Simulation summary

| formula | system | functional | remark | result |
|---|---|---|---|---|
| bare Ru(0001) surface | reaction [C6H17N2Si]* + Ru(acac)2(CO)2 → [C6H17N2Si]Ru(acac)2(CO)* + CO (Ru(acac)2(CO)2 = bis(acetylacetonato)dicarbonylruthenium) at a full inhibitor layer of bis(dimethylamino)dimethylsilane (bound by SiMe2(NMe2)2 → SiC6H17N2* + ½ H2; 1.9 per nm²), 1.57 nm² cell, gas at 10 Pa | transition-state theory on rev-vdW-DF2//r2SCAN+rVV10 | not checked against measurements; from a constrained structure, not a true saddle; with estimated vibrations | log10 of the forward rate constant from the adsorbed state (s⁻¹) at 250 °C -7.4 |
| bare NiSi(010), in the setting Pnma, whose b is the shortest axis | reaction Hf(NMe2)4 → C8H23HfN4* + H* (by C-H scission; Hf(NMe2)4 = tetrakis(dimethylamido)hafnium), 1.13 nm² cell | optB88-vdW//r2SCAN+rVV10 | not checked against measurements; the slab has a lower form | E(adsorbed products) − E(separated reactants) -1.99 eV |
| bare W(110) surface | reaction C2H5S* + H2 → C2H6S + H* at a full inhibitor layer of diethyl sulfide (bound by Et2S → C2H5S* + C2H5*; 2.7 per nm²), 1.48 nm² cell | rev-vdW-DF2//r2SCAN+rVV10 | r2SCAN+rVV10 missed its lab check on layers' densities and losses; the reference surface relaxed to a lower form | ΔE, separated reactants → separated products 1.72 eV |
| Si(110):H with one Si–H bond per top-layer atom | reaction MoOCl4 → MoOCl3* + Cl* (opening one of the surface's Si-Si bonds), 1.25 nm² cell, gas at 10 Pa | transition-state theory on optB88-vdW//r2SCAN+rVV10 | r2SCAN+rVV10 missed its lab check on sticking probabilities; a higher saddle may lie on the way; a spin crossing wasn't calculated; a structure isn't fully relaxed; an approximate top, which may be no true saddle; an electron probably moves on adsorption; its electronic state is in doubt; the path runs on past a lower product; the product can fall back, so it assumes a further step that takes 1 s | log10 of the net turnover frequency in s⁻¹ at 150 °C, neglecting competing reactions -17.4; log10 of the net turnover frequency in s⁻¹ at 250 °C, neglecting competing reactions -16.5; log10 of the net turnover frequency in s⁻¹ at 350 °C, neglecting competing reactions -15.9; log10 of the net turnover frequency in s⁻¹ at 450 °C, neglecting competing reactions -15.4 |
| a-SiO₂ with a surface OH coverage of 4.1 per nm² | reaction O-H* + Ru(EtCp)2 → O-Ru(EtCp)* + EtCpH (Ru(EtCp)2 = bis(ethylcyclopentadienyl)ruthenium) at a full inhibitor layer of pivalic acid (bound by tBuCOOH + OH* → C5H9O2* + H2O; 2.8 per nm²), less one molecule per cell,, 1.45 nm² cell, gas at 10 Pa | transition-state theory on ωB97M-V//r2SCAN+rVV10 | not checked against measurements; one patch of a glass that a learned potential made; the separated products may be too high; the slab has a lower form; with estimated vibrations | 250 °C desorption rate constant of the gaseous product, as log10(k/s⁻¹) 10.0 |
| a-Al₂O₃ with a surface OH coverage of 7.2 per nm² | reaction [C6H6N]* + GaCl3 → Cl* + [C6H6N]GaCl2 at a full inhibitor layer of aniline (bound by aniline + OH* → C6H6N* + H2O; 4.5 per nm²), less one molecule per cell,, 1.11 nm² cell, gas at 10 Pa | transition-state theory on HSE06-D3(BJ)//r2SCAN+rVV10 | not checked against measurements; from a constrained structure, not a true saddle; one patch of a glass that a learned potential made; the slab has a lower form; with estimated vibrations | log10 of the net turnover frequency in s⁻¹ at 150 °C, neglecting competing reactions 1.1; log10 of the net turnover frequency in s⁻¹ at 250 °C, neglecting competing reactions 2.3; log10 of the net turnover frequency in s⁻¹ at 350 °C, neglecting competing reactions 1.9 |
| bare Cu(111) surface | reaction Ru(tmm)(CO)3 → Ru(tmm)(CO)2* + CO* (Ru(tmm)(CO)3 = tricarbonyl(trimethylenemethane)ruthenium) at a full inhibitor layer of methanesulfonic acid (bound by MeSO3H → CH3SO3* + ½ H2; 5.4 per nm²), 1.48 nm² cell, gas at 10 Pa | transition-state theory on optB88-vdW//r2SCAN+rVV10 | not checked against measurements; a higher saddle may lie on the way; a surface atom is drawn up, over an unknown barrier; an unconfirmed saddle; the inhibitors move aside, over an unknown barrier; the reference layer relaxed to a lower form; with estimated vibrations | log10 of the forward rate constant from the adsorbed state (s⁻¹) at 250 °C -3.3 |
| amorphous HfO2 with 6.7 OH per nm² | reaction HfCl4 → HfCl3* + Cl* at a full inhibitor layer of butyltrihydroxysilane (bound by Si(nBu)(OH)3 + OH* → SiC4H11O3* + H2O; 4.2 per nm²), less one molecule per cell,, 1.19 nm² cell, gas at 10 Pa | transition-state theory on optB88-vdW//r2SCAN+rVV10 | not checked against measurements; from a constrained structure, not a true saddle; one patch of a glass that a learned potential made; the inhibitors move aside, over an unknown barrier; the reference layer relaxed to a lower form; the top may be a constrained point on the way into the layer; with estimated vibrations | log10 of the forward rate constant from the adsorbed state (s⁻¹) at 250 °C 4.7 |